DFT results

r2SCAN meta-GGA predicts that SrCa<sub>2</sub>CdF<sub>8</sub> [Pmmm] has a mean Bader basin volume (Sr) of 15.6 Å³, a mean Bader basin volume (Ca) of 11.5 Å³, a mean Bader basin volume (Cd) of 13.9 Å³ and a mean Bader basin volume (F) of 14.4 Å³.
r2SCAN meta-GGA gives Sr<sub>2</sub>MnPt<sub>4</sub>Sn<sub>3</sub> [P-4m2] a mean Bader basin volume (Sr) of 19.0 Å³, a mean Bader basin volume (Mn) of 14.8 Å³, a mean Bader basin volume (Pt) of 27.6 Å³ and a mean Bader basin volume (Sn) of 21.0 Å³.
r2SCAN meta-GGA predicts that ScZrMnCo<sub>3</sub> [R3m] has a mean Bader basin volume (Sc) of 10.7 Å³, a mean Bader basin volume (Zr) of 14.6 Å³, a mean Bader basin volume (Mn) of 14.1 Å³ and a mean Bader basin volume (Co) of 15.4 Å³.
r2SCAN meta-GGA predicts that Cu2CoGeSe4 [I-42m] has a mean Bader basin volume (Cu) of 14.8 Å³, a mean Bader basin volume (Co) of 14.5 Å³, a mean Bader basin volume (Ge) of 16.7 Å³ and a mean Bader basin volume (Se) of 27.5 Å³.
r2SCAN meta-GGA predicts that LaNb<sub>2</sub>Al<sub>4</sub> [I4/mmm] has a mean Bader basin volume (La) of 21.7 Å³, a mean Bader basin volume (Nb) of 19.8 Å³ and a mean Bader basin volume (Al) of 18.6 Å³.
r2SCAN+rVV10 predicts that C14H14N12O6Zn [P-1] has a mean Bader basin volume (Zn) of 9.0 Å³, a mean Bader basin volume (C) of 8.1 Å³, a mean Bader basin volume (O) of 16.4 Å³, a mean Bader basin volume (N) of 13.1 Å³ and a mean Bader basin volume (H) of 4.5 Å³.
r2SCAN+rVV10 predicts that BaIn<sub>2</sub>Te<sub>4</sub> [P4/nbm] has a mean Bader basin volume (Ba) of 29.3 Å³, a mean Bader basin volume (In) of 22.2 Å³ and a mean Bader basin volume (Te) of 45.7 Å³.
r2SCAN meta-GGA gives AcPd3Au2 [P6/mmm] a mean Bader basin volume (Ac) of 24.2 Å³, a mean Bader basin volume (Pd) of 18.8 Å³ and a mean Bader basin volume (Au) of 20.0 Å³.
r2SCAN+rVV10 gives Fr<sub>2</sub>P<sub>3</sub> [Fmmm] a mean Bader basin volume (Fr) of 44.1 Å³ and a mean Bader basin volume (P) of 30.6 Å³.
r2SCAN+rVV10 gives InSbBr<sub>4</sub> [C2/c] a mean Bader basin volume (In) of 30.3 Å³, a mean Bader basin volume (Sb) of 22.4 Å³ and a mean Bader basin volume (Br) of 36.4 Å³.
r2SCAN+rVV10 predicts that K<sub>2</sub>PoCl<sub>8</sub> [C2/m] has a mean Bader basin volume (K) of 21.5 Å³, a mean Bader basin volume (Po) of 18.5 Å³ and a mean Bader basin volume (Cl) of 33.5 Å³.
r2SCAN meta-GGA gives Li<sub>7</sub>PaO<sub>6</sub> [P1] a mean Bader basin volume (Li) of 3.1 Å³, a mean Bader basin volume (Pa) of 15.7 Å³ and a mean Bader basin volume (O) of 17.4 Å³.
r2SCAN+rVV10 gives C29H33BNO2P [P1] a mean Bader basin volume (C) of 10.6 Å³, a mean Bader basin volume (H) of 7.1 Å³, a mean Bader basin volume (B) of 4.0 Å³, a mean Bader basin volume (P) of 9.4 Å³, a mean Bader basin volume (O) of 15.4 Å³ and a mean Bader basin volume (N) of 11.2 Å³.
r2SCAN+rVV10 predicts that Au3NbTe2Se2 [Cmm2] has a mean Bader basin volume (Au) of 26.6 Å³, a mean Bader basin volume (Nb) of 15.0 Å³, a mean Bader basin volume (Te) of 35.7 Å³ and a mean Bader basin volume (Se) of 30.4 Å³.
r2SCAN meta-GGA predicts that MnPd7Sb2 [I4/mmm] has a mean Bader basin volume (Mn) of 11.2 Å³, a mean Bader basin volume (Pd) of 17.9 Å³ and a mean Bader basin volume (Sb) of 19.0 Å³.
r2SCAN+rVV10 predicts that RbCdSbI<sub>6</sub> [P312] has a mean Bader basin volume (Rb) of 30.3 Å³, a mean Bader basin volume (Cd) of 18.7 Å³, a mean Bader basin volume (Sb) of 23.3 Å³ and a mean Bader basin volume (I) of 52.9 Å³.
r2SCAN meta-GGA predicts that LiTcO<sub>4</sub> (lithium pertechnetate) [P-1] has a mean Bader basin volume (Li) of 3.2 Å³, a mean Bader basin volume (Tc) of 11.0 Å³ and a mean Bader basin volume (O) of 17.3 Å³.
r2SCAN+U gives LiMnPu2O8 [Cmmm] a mean Bader basin volume (Li) of 3.2 Å³, a mean Bader basin volume (Mn) of 8.1 Å³, a mean Bader basin volume (Pu) of 14.1 Å³ and a mean Bader basin volume (O) of 13.1 Å³.
r2SCAN+rVV10 predicts that Sr<sub>2</sub>BiGaS<sub>5</sub> [Cmc2<sub>1</sub>] has a mean Bader basin volume (Sr) of 18.6 Å³, a mean Bader basin volume (Bi) of 21.8 Å³, a mean Bader basin volume (Ga) of 12.5 Å³ and a mean Bader basin volume (S) of 29.3 Å³.
r2SCAN+U predicts that ScCrF<sub>6</sub> [Fm-3m] has a mean Bader basin volume (Sc) of 8.1 Å³, a mean Bader basin volume (Cr) of 7.4 Å³ and a mean Bader basin volume (F) of 15.7 Å³.
r2SCAN meta-GGA gives Sc<sub>5</sub>MgGa<sub>4</sub> [P4/mmm] a mean Bader basin volume (Sc) of 13.2 Å³, a mean Bader basin volume (Mg) of 13.9 Å³ and a mean Bader basin volume (Ga) of 26.7 Å³.
r2SCAN+rVV10 gives BPS<sub>4</sub> (boron thiophosphate) [I222] a mean Bader basin volume (B) of 3.7 Å³, a mean Bader basin volume (P) of 10.5 Å³ and a mean Bader basin volume (S) of 29.0 Å³.
r2SCAN meta-GGA predicts that TiPdAuAl [F-43m] has a mean Bader basin volume (Ti) of 9.8 Å³, a mean Bader basin volume (Pd) of 20.7 Å³, a mean Bader basin volume (Au) of 24.1 Å³ and a mean Bader basin volume (Al) of 8.2 Å³.
r2SCAN meta-GGA predicts that Li<sub>2</sub>PuPN [I4/mcm] has a mean Bader basin volume (Li) of 3.4 Å³, a mean Bader basin volume (Pu) of 19.1 Å³, a mean Bader basin volume (P) of 31.2 Å³ and a mean Bader basin volume (N) of 17.4 Å³.
r2SCAN+rVV10 predicts that RbSn3Cl7 [C2/m] has a mean Bader basin volume (Rb) of 29.1 Å³, a mean Bader basin volume (Sn) of 22.1 Å³ and a mean Bader basin volume (Cl) of 30.8 Å³.
r2SCAN+rVV10 predicts that AuInSe<sub>2</sub> [C2] has a mean Bader basin volume (Au) of 27.7 Å³, a mean Bader basin volume (In) of 20.3 Å³ and a mean Bader basin volume (Se) of 28.6 Å³.
r2SCAN+U+rVV10 gives Ca4Cu3Am2O8Cl4 [I4/mmm] a mean Bader basin volume (Ca) of 12.3 Å³, a mean Bader basin volume (Cu) of 9.8 Å³, a mean Bader basin volume (Am) of 16.3 Å³, a mean Bader basin volume (O) of 11.8 Å³ and a mean Bader basin volume (Cl) of 26.4 Å³.
r2SCAN+rVV10 predicts that LiPmTe<sub>2</sub> [R-3m] has a mean Bader basin volume (Li) of 4.3 Å³, a mean Bader basin volume (Pm) of 20.4 Å³ and a mean Bader basin volume (Te) of 47.1 Å³.
r2SCAN meta-GGA predicts that Ni7Sn [Fm-3m] has a mean Bader basin volume (Ni) of 11.3 Å³ and a mean Bader basin volume (Sn) of 13.9 Å³.
r2SCAN meta-GGA predicts that Sr<sub>3</sub>Rh<sub>2</sub>O<sub>7</sub> [I4/mmm] has a mean Bader basin volume (Sr) of 16.1 Å³, a mean Bader basin volume (Rh) of 10.2 Å³ and a mean Bader basin volume (O) of 12.6 Å³.
r2SCAN meta-GGA gives HoAuGe [P63mc] a mean Bader basin volume (Ho) of 16.0 Å³, a mean Bader basin volume (Au) of 25.1 Å³ and a mean Bader basin volume (Ge) of 20.4 Å³.
r2SCAN meta-GGA gives CdO (cadmium monoxide) [P3m1] a mean Bader basin volume (Cd) of 17.7 Å³ and a mean Bader basin volume (O) of 14.9 Å³.